Computed values

## NaYGeO4 (Pnma), free holes
r2SCAN + SOC results
Seebeck coefficient at 300 K (doping 1e+18 per cm³): 700 μV/K
Seebeck coefficient at 300 K (doping 1e+19 per cm³): 501 μV/K
Seebeck coefficient at 300 K (doping 1e+20 per cm³): 303 μV/K
Seebeck coefficient at 300 K (doping 1e+21 per cm³): 113 μV/K

## BeSe (P42/mnm), holes
HSE06 + SOC results
Seebeck coefficient at 300 K (doping 1e+18 per cm³): 476 μV/K
Seebeck coefficient at 300 K (doping 1e+19 per cm³): 285 μV/K
Seebeck coefficient at 300 K (doping 1e+20 per cm³): 131 μV/K
Seebeck coefficient at 300 K (doping 1e+21 per cm³): 41 μV/K

## Ba7Bi4O (C2/m), conduction-band electrons
HSE06 + SOC results
Seebeck coefficient at 300 K (doping 1e+18 per cm³): -423 μV/K
Seebeck coefficient at 300 K (doping 1e+19 per cm³): -259 μV/K
Seebeck coefficient at 300 K (doping 1e+20 per cm³): -156 μV/K
Seebeck coefficient at 300 K (doping 1e+21 per cm³): -43 μV/K

## Sb2O(SO4)(TeO3) (P-1), free holes
r2SCAN + SOC results
Seebeck coefficient at 300 K (doping 1e+18 per cm³): 578 μV/K
Seebeck coefficient at 300 K (doping 1e+19 per cm³): 381 μV/K
Seebeck coefficient at 300 K (doping 1e+20 per cm³): 194 μV/K
Seebeck coefficient at 300 K (doping 1e+21 per cm³): 68 μV/K

## CuPtPS2 (Cmc21), conduction-band electrons
HSE06 + SOC results
Seebeck coefficient at 300 K (doping 1e+18 per cm³): -502 μV/K
Seebeck coefficient at 300 K (doping 1e+19 per cm³): -315 μV/K
Seebeck coefficient at 300 K (doping 1e+20 per cm³): -177 μV/K
Seebeck coefficient at 300 K (doping 1e+21 per cm³): -78 μV/K

## SrGa2(P2O7)2 (P-1), free holes
r2SCAN + SOC results
Seebeck coefficient at 300 K (doping 1e+18 per cm³): 707 μV/K
Seebeck coefficient at 300 K (doping 1e+19 per cm³): 508 μV/K
Seebeck coefficient at 300 K (doping 1e+20 per cm³): 311 μV/K
Seebeck coefficient at 300 K (doping 1e+21 per cm³): 124 μV/K

## ordered Hf0.5Zr0.5O2 (I41/a), conduction-band electrons
r2SCAN + SOC results
Seebeck coefficient at 300 K (doping 1e+18 per cm³): -501 μV/K
Seebeck coefficient at 300 K (doping 1e+19 per cm³): -306 μV/K
Seebeck coefficient at 300 K (doping 1e+20 per cm³): -134 μV/K
Seebeck coefficient at 300 K (doping 1e+21 per cm³): -92 μV/K

## Ca2BiSbO6 (R3), free holes
HSE06 + SOC results
Seebeck coefficient at 300 K (doping 1e+18 per cm³): 693 μV/K
Seebeck coefficient at 300 K (doping 1e+19 per cm³): 495 μV/K
Seebeck coefficient at 300 K (doping 1e+20 per cm³): 299 μV/K
Seebeck coefficient at 300 K (doping 1e+21 per cm³): 116 μV/K

## glaserite-type K1.5Na0.5CrO4, conduction-band electrons
r2SCAN + SOC results
remark: The electrons are so heavy that they may hop rather than move in bands, which the calculation assumes
Seebeck coefficient at 300 K (doping 1e+18 per cm³): -768 μV/K
Seebeck coefficient at 300 K (doping 1e+19 per cm³): -569 μV/K
Seebeck coefficient at 300 K (doping 1e+20 per cm³): -371 μV/K
Seebeck coefficient at 300 K (doping 1e+21 per cm³): -173 μV/K

## MgTiN2 (R-3m), conduction-band electrons
HSE06 + SOC results
Seebeck coefficient at 300 K (doping 1e+18 per cm³): -516 μV/K
Seebeck coefficient at 300 K (doping 1e+19 per cm³): -320 μV/K
Seebeck coefficient at 300 K (doping 1e+20 per cm³): -141 μV/K
Seebeck coefficient at 300 K (doping 1e+21 per cm³): -38 μV/K

## Sb2AsSe2 (C2/m), conduction-band electrons
r2SCAN + SOC results
remark: The undoped crystal's own electrons and holes change the coefficient by 10 μV/K or more up to 10¹⁸ per cm³ at 300 K, up to 10¹⁹ at 600 K and up to 10²⁰ at 900 K, and the second set's often at heavier doping and lower temperature too. Those values hang on the gap, and on giving electrons and holes the same relaxation time. r2SCAN usually makes a gap too narrow. HSE06 gives these bands a gap of 0.29 eV
Seebeck coefficient at 300 K (doping 1e+18 per cm³): -233 μV/K
Seebeck coefficient at 300 K (doping 1e+19 per cm³): -180 μV/K
Seebeck coefficient at 300 K (doping 1e+20 per cm³): -60 μV/K

## Sr4Zr3O10 (I4/mmm), free holes
r2SCAN + SOC results
Seebeck coefficient at 300 K (doping 1e+18 per cm³): 642 μV/K
Seebeck coefficient at 300 K (doping 1e+19 per cm³): 445 μV/K
Seebeck coefficient at 300 K (doping 1e+20 per cm³): 261 μV/K
Seebeck coefficient at 300 K (doping 1e+21 per cm³): 131 μV/K

## NH4BAsO4F (Cc), conduction-band electrons
r2SCAN + SOC results
Seebeck coefficient at 300 K (doping 1e+18 per cm³): -437 μV/K
Seebeck coefficient at 300 K (doping 1e+19 per cm³): -245 μV/K
Seebeck coefficient at 300 K (doping 1e+20 per cm³): -89 μV/K
Seebeck coefficient at 300 K (doping 1e+21 per cm³): -21 μV/K

## ZnAl2Se3S (P1), free holes
HSE06 + SOC results
Seebeck coefficient at 300 K (doping 1e+18 per cm³): 601 μV/K
Seebeck coefficient at 300 K (doping 1e+19 per cm³): 407 μV/K
Seebeck coefficient at 300 K (doping 1e+20 per cm³): 239 μV/K
Seebeck coefficient at 300 K (doping 1e+21 per cm³): 103 μV/K

## wadsleyite (Mg2SiO4) (Imma), electrons
HSE06 + SOC results
Seebeck coefficient at 300 K (doping 1e+18 per cm³): -375 μV/K
Seebeck coefficient at 300 K (doping 1e+19 per cm³): -187 μV/K
Seebeck coefficient at 300 K (doping 1e+20 per cm³): -56 μV/K

## CuGeIrS4 (Imma), conduction-band electrons
r2SCAN + SOC results
remark: The undoped crystal's own electrons and holes change the coefficient by 10 μV/K or more up to 10¹⁸ per cm³ at 900 K, and the second set's often at heavier doping and lower temperature too. Those values hang on the gap, and on giving electrons and holes the same relaxation time. r2SCAN usually makes a gap too narrow. HSE06 gives these bands a gap of 1.37 eV
Seebeck coefficient at 300 K (doping 1e+18 per cm³): -408 μV/K
Seebeck coefficient at 300 K (doping 1e+19 per cm³): -219 μV/K
Seebeck coefficient at 300 K (doping 1e+20 per cm³): -85 μV/K
Seebeck coefficient at 300 K (doping 1e+21 per cm³): -30 μV/K